{"formula": "a-Ca0.54Ti0.21Zr0.18Ni0.07", "xc": "r²SCAN", "remark": "a learned potential made the glass; the alloy has partly unmixed", "harmonic heat capacity at 500 K [J/g·K]": 0.471, "harmonic heat capacity at 600 K [J/g·K]": 0.473}
{"formula": "amorphous As23S77", "xc": "r2SCAN+rVV10", "remark": "a learned potential made the glass", "electronic contribution to the dielectric constant": 5.39, "static permittivity ε_s": 6.69}
{"formula": "a-BH (atomic ratio B:H = 68:32, density 1.469 g/cm³)", "xc": "r2SCAN+rVV10", "remark": "a learned potential made the glass; this method failed its lab check; its conductivities tend to be low", "harmonic Allen-Feldman heat conductivity at 300 K [W/m·K]": 0.488, "thermal diffusivity D at T = 300 K [mm²/s]": 0.247}
{"formula": "a-Si0.5La0.21B0.19Ge0.1Ox", "xc": "r2SCAN+rVV10", "remark": "a learned potential made the glass", "harmonic heat capacity at 100 K [J/g·K]": 0.225, "harmonic heat capacity at 150 K [J/g·K]": 0.331, "harmonic heat capacity at 200 K [J/g·K]": 0.416, "harmonic heat capacity at 250 K [J/g·K]": 0.487, "harmonic heat capacity at 300 K [J/g·K]": 0.545, "harmonic heat capacity at 400 K [J/g·K]": 0.632}